crystal  symmetry  case  method  remark  result  experimental value
InNa3O8P2  C2/m, No. 12  Sn_{P} center, 1 in every 8 substituted  GW (G0W0 from r2SCAN)  doubtful  theoretical largest gap near EF 3.035 eV  -
magnesium copper indium sulfide Mg2CuInS4  I-42m, No. 121  (100) facet, slab thickness = 14.0 Å  DFT (PBEsol)  -  IP 5.0 eV  -
In2Ga4P5As  P3m1  -  PBEsol+D3(BJ)  -  heat of formation -0.2 eV/atom  -
CdInSbSe  -  (11-20) surface slab, thickness: approx. 9 Å, indexing: ordered cell, substitution: As for outermost Sb  HISS+SOC  -  theoretical direct gap Eg,dir 1.902 eV  -
Sc3Ru2Ir intermetallic  P4/mmm, No. 123  -  DFT (PBEsol)  -  incompressibility 169 GPa  -
molybdenum vanadium selenide Mo3VSe8  Pmm2, No. 25  S_{Se} center (site 2 of 4), S doping level: 12.5%  r2SCAN+D3(BJ)  -  density of states N(E) averaged over approximately EF ± 0.4 eV 0.331 states/eV per atom  -
Nb2VAu intermetallic  P4/mmm, No. 123  (110) facet, slab thickness = 6.8 Å  HISS  -  theoretical band gap 0.0 eV  -
calcium nickel silver germanide CaNiAgGe  P4/nmm, No. 129  (100) facet, slab thickness = 3.9 Å  hybrid DFT (HSE06)  doubtful: it includes the strain energy of another functional's geometry  E_surf 0.9 J/m2  -
aluminum niobium oxide AlNbO4  I4_1md, No. 109  (110) facet, slab thickness = 9.1 Å  DFT-LDA  -  IP 8.0 eV  -
BaLaAu4 intermetallic  P6/mmm, No. 191  (11-20) facet, slab thickness = 9.5 Å  SOGGA  -  theoretical band gap 0.0 eV  -
NpO2  Fm-3m  -  DFT (PBEsol)  -  unit-cell parameter a 5.326 Å; crystallographic density Dx 11.83 g/cc; mean distance to the closest neighbouring atom 2.306 Å; shortest interatomic distance 2.306 Å  a = 5.434 Å (fluorite type), density 11.1 g/cm³ (fluorite)
Zr2AuZn intermetallic  P4/mmm, No. 123  (110) facet, slab thickness = 6.6 Å  hybrid DFT (HSE06)  doubtful: it includes the strain energy of another functional's geometry  E_surf 1.6 J/m2  -
keutschite (AgAsCu2S4)  -  neutral H_{i} center, 40 atoms/cell  hybrid DFT (HSE06)  -  theoretical largest gap near EF 1.090 eV; theoretical energy gap between occupied and unoccupied states 0.000 eV  -
CoNi3 intermetallic  R-3m, No. 166  -  MACE-MPA-0 (machine-learned potential)  -  Hill-averaged shear modulus GH 101.5 GPa; Young's modulus (Voigt–Reuss–Hill average) 263.0 GPa; second-order elastic constant C11 374.1 GPa; second-order elastic constant C12 147.3 GPa; second-order elastic constant C13 121.2 GPa; second-order elastic constant C33 397.6 GPa  -
AsP  P2_1/m, No. 11  2D sheet, 2 layers thick  rVV10  -  conduction band minimum below the vacuum level 4.4 eV  -
Ge3N8Si2Sn  C2/m, No. 12  neutral V_{Ge} center (4-fold site), 28 atoms/cell  MGGAC  -  theoretical largest gap near EF 0.302 eV; theoretical energy gap between occupied and unoccupied states 0.000 eV  -
V3Al intermetallic  Cmmm, No. 65  neutral v_{V} center (next to 14 V), 36 atoms/cell  DFT (r2SCAN)  -  mean radial displacement of the defect's first coordination shell (positive outward) -0.036 Å; maximum atomic displacement in the host lattice 0.162 Å  -
CaMnNiP2  I-4m2  neutral Ca vacancy, 25-atom cell  hybrid DFT (HSE06)  -  density of states N(E) averaged over approximately EF ± 0.4 eV 0.258 states/eV per atom  -
Zr2NiCu intermetallic  P2_1/m, No. 11  (001) facet, slab thickness = 5.9 Å  DFT (r2SCAN)  -  E_surf 2.1 J/m2  -
(001)-oriented SeSr3Te2 surface  Immm, No. 71  slab thickness = 13.8 Å  HSEsol  -  theoretical direct gap Eg,dir 2.281 eV  -
calcium rhodium nitride CaRhN  P4/mmm, No. 123  -  DFT (PBEsol)  without LO-TO splitting  ω_max(Γ) 840 cm-1  -
hafnium nickel phosphide Hf4Ni3P8  P-4m2, No. 115  Zr_{Hf} center (10-fold site), Zr doping level: 25%  LDA+SOC  -  density of states N(E) averaged over approximately EF ± 0.4 eV 0.412 states/eV per atom  -
zirconium tungsten vanadium carbide Zr2WVC4  R3m, No. 160  (11-20) facet, slab thickness = 4.7 Å  hybrid DFT (HSE06)  doubtful: it includes the strain energy of another functional's geometry  E_surf 3.1 J/m2  -
CdCu2Ga2S6Zn  P1, No. 1  -  DFT (PBEsol)  -  heat of formation -0.6 eV/atom  -
sodium indium rhodium selenide Na4InRh3Se8  R-3m, No. 166  -  DFT (PBEsol)  -  incompressibility 53 GPa  -
tantalum sulfide Ta2S3  -  (110) surface slab, thickness of about 11 Å, with substitution of the outermost Ta by Mo  DFT (r2SCAN)  -  density of states N(E) averaged over approximately EF ± 0.2 eV 0.263 states/eV per atom; spin polarisation in the vicinity of the Fermi level 10.10 %; highest spin magnetic moment among all atomic sites 0.634 μB  -
(11-20)-oriented CdIn4SSb4 surface  R3m, No. 160  slab thickness = 6.8 Å  SG4  doubtful: it includes the strain energy of another functional's geometry  E_surf 0.4 J/m2  -
lanthanum platinum germanide La3Pt4Ge2  C2/m, No. 12  neutral Ge_{i} center, 27 atoms/cell  BLYP  -  density of states N(E) averaged over approximately EF ± 0.4 eV 0.558 states/eV per atom  -
As3GeV12  Fm-3, No. 202  -  DFT (r2SCAN)  -  heat of formation -0.5 eV/atom  -
hafnium titanium telluride HfTiTe6  P1, No. 1  -  HSE12s  doubtful: it includes the strain energy of another functional's geometry  ΔE_mix vs. P21/m HfTe3 and P21/m TiTe3 6.202 meV atom⁻¹  -
NiAgCu2  R3m  (11-20) surface, 6.6 Å film  hybrid DFT (HSE06)  doubtful: it includes the strain energy of another functional's geometry  E_surf 1.0 J/m2  -
NbRuRhAl intermetallic  P4mm, No. 99  (110) facet, slab thickness = 8.5 Å  vdW-DF3-opt2  -  E_vac − EF 4.6 eV  -